{"compound": "tetragonal Mg2Rh5GeB2", "space_group": "P4/mbm", "system": "(100) facet, Rh-terminated, with Mg beneath", "method": "r²SCAN", "workfunction [eV]": 3.97}
{"compound": "cubic Sc6Al2O", "space_group": "Fm-3m", "system": "(110) facet, terminated by 3 Sc (out of 4 Sc), with Sc2Al2O beneath", "method": "r²SCAN", "workfunction [eV]": 2.98}
{"compound": "hexagonal Mg3Ir", "space_group": "P63cm", "system": "(10-10) facet, Mg-terminated, with MgIr, Mg and Mg3Ir beneath", "method": "r²SCAN", "workfunction [eV]": 3.82}
{"compound": "tetragonal TiCrAl6", "space_group": "P4/mmm", "system": "(001) facet, terminated by 2 Al, with TiAl beneath", "method": "r²SCAN", "workfunction [eV]": 4.23}
{"compound": "orthorhombic Sc2Nb3Ge4", "space_group": "Pnma", "system": "(010) facet, Ge-terminated, with Sc beneath", "method": "r²SCAN", "workfunction [eV]": 4.81}
{"compound": "half-Heusler MgCuBi", "system": "(111) facet, terminated by half a layer of Mg, with Bi beneath", "method": "r²SCAN", "workfunction [eV]": 3.27}
{"compound": "cubic palladium triphosphide", "space_group": "Im-3", "system": "(110) facet, terminated by 2 P, with 2 Pd beneath", "method": "r²SCAN", "workfunction [eV]": 4.94}
{"compound": "hexagonal molybdenum mononitride", "space_group": "P63/mmc", "system": "(10-11) facet, terminated by half a layer of Mo, with Mo and N beneath", "experimental value": "MoN (phase not stated): work function = 5.33 eV (capacitor top electrode material)", "method": "r²SCAN", "workfunction [eV]": 4.55}
{"compound": "La2Ni2Zn", "space_group": "Immm", "system": "(101) surface, ending in La over 2 Ni", "method": "r²SCAN", "workfunction [eV]": 2.16}
{"compound": "trigonal CaSc2S3", "space_group": "P-3m1", "system": "(0001) facet, terminated by half a layer of Ca, with S beneath", "method": "r²SCAN", "workfunction [eV]": 3.06}
{"compound": "La4MgIr", "space_group": "F-43m", "system": "(100) surface, ending in 2 Ir over 2 La", "method": "r²SCAN", "workfunction [eV]": 3.04}
{"compound": "hexagonal ScPtSn", "space_group": "P-62c", "system": "(11-22) facet, terminated by half a layer of Pt, with ScPt beneath", "method": "r²SCAN", "workfunction [eV]": 3.83}
{"compound": "monoclinic NbWSeS3", "space_group": "Pm", "system": "(001) facet, S-terminated, with S and NbW beneath", "method": "r²SCAN+rVV10", "workfunction [eV]": 6.07}
{"compound": "orthorhombic CaIrIn2Ga2", "space_group": "Pmma", "system": "(100) facet, Ga-terminated, with In beneath", "method": "r²SCAN", "workfunction [eV]": 4.19}
{"compound": "tetragonal LaIr2Ge2", "space_group": "P4/nmm", "system": "(101) facet, IrGe-terminated, with IrGe and IrGe beneath", "method": "r²SCAN", "workfunction [eV]": 4.96}
{"compound": "trigonal SrIrTeO6", "space_group": "P312", "system": "(10-10) facet, SrO2-terminated, with Ir beneath", "method": "r²SCAN", "workfunction [eV]": 3.67}